Simulation summary

the reaction Co(iPr-amd)2(g) + 2 SiH3N(CH3)2(g) → CoSi2(s) + 2 HN(CH3)2(g) + 2 CH3CCH(g) + 4 CH3CN(g) + C2H4(g) + 7 H2(g), iPr-amd: N,N'-diisopropylacetamidinate by r²SCAN+rVV10//rev-vdW-DF2 (remark: this method missed its lab check, putting depositions too far uphill) => electronic contribution to the reaction energy 10.88 eV, Gibbs reaction energy at 200 °C, all gases at 1 bar each 0.20 eV, Gibbs reaction energy at 300 °C, all gases at 1 bar each -1.69 eV, Gibbs reaction energy at 400 °C, all gases at 1 bar each -3.58 eV
amorphous oxide with a metal composition of In:Ga:Zn = 1:2:1, Ga atom (neighbours O at 1.81, 1.81 and 1.91 Å; H at 1.60 Å; nearest metal Zn at 2.72 Å; 1.6 Å from the defect) at an O vacancy holding two H (charge 0; as two H on metals; the missing O was bonded to 1 In, 2 Ga and 1 Zn; nearest metals Ga at 1.8 Å, Ga at 2.1 Å, In at 2.1 Å, Zn at 2.6 Å and Zn at 3.6 Å) by HSE06 ΔSCF on r²SCAN geometries (remark: not checked against measurements; a learned potential made the glass) => EB(Ga 2p) − ⟨EB(Ga 2p, defect-free film)⟩ -0.06 eV
the gas-phase reaction MoO2Cl2 → MoO2Cl + Cl by r²SCAN-D4//PBE0-D3(BJ) => ΔH_rxn at 298 K 428.6 kJ/mol
initially bare wurtzite ZnO(10-10) after O → 2 Br substitution of 0.7 O per nm², removal of one surface atom as ZnBr2(g), 1.34 nm² cell by HSE06//r²SCAN+rVV10 (remark: not checked against measurements; an upper bound) => lowest-energy removal cost among the sites examined, any ligands taken off the surface 2.86 eV
amorphous Ga-Zn oxide (Ga:Zn = 5:1), Ga atom (neighbours O at 1.82, 1.85, 1.87 and 1.87 Å; nearest metal Ga at 2.79 Å; 4.12 Å from the defect) at an O vacancy (charge +1; the missing O was bonded to 3 Ga; nearest metals Ga at 1.6 Å, Ga at 2.3 Å, Ga at 2.5 Å, Ga at 2.9 Å and Ga at 3.3 Å) by LAK on r²SCAN geometries (remark: a learned potential made the glass; it may ionize in a larger cell; this form is never the stable one in HSE06) => s contribution to the local spin moment in the PAW sphere 0.007 electrons, atomic p spin population (PAW sphere) 0.005 electrons, spin-up minus spin-down d occupation in the atom's PAW sphere 0.001 electrons
adsorbed NH2 on Rh(111) with preadsorbed NH at 7.9 per nm², 1.01 nm² cell by r²SCAN+rVV10//rev-vdW-DF2 (remark: the same calculation in rev-vdW-DF2 missed its lab check on clean surfaces; the layer rearranges into a higher form than its reference, and a lower one may exist; the slab's lower magnetic state isn't used) => ΔEf [NH3(g)/H2(g) reference] 0.42 eV, change in adsorbate binding energy from the clean surface (positive = weakened, negative = strengthened) 0.99 eV
amorphous InGaZnO4 (a-InGaZnO4), O atom (bonded to 1 In and 2 Ga; to 2 In and 2 Ga without the defect; 3.62 Å from the defect) at interstitial H (charge +1; as a hydroxyl; nearest metals Zn at 2.2 Å, Zn at 2.4 Å, Zn at 2.7 Å, In at 2.7 Å and In at 2.9 Å) by r²SCAN (remark: such values missed their lab check; a learned potential made the glass) => ¹⁷O QCC (C_Q) -3.26 MHz, EFG asymmetry parameter η 0.67
Ir(C2H4)2(acac)/Ir(111), acac: acetylacetonate by rev-vdW-DF2 => shortest bond from adsorbate Ir to surface Ir 2.76 angstrom, d(C_ads–Ir_surf), shortest 2.17 angstrom, d(O_ads–Ir_surf), shortest 2.04 angstrom, longest iridium-carbon bond length in the adsorbate 2.18 angstrom, longest C-C bond length in the adsorbate 1.52 angstrom, longest iridium-oxygen bond length in the adsorbate 2.20 angstrom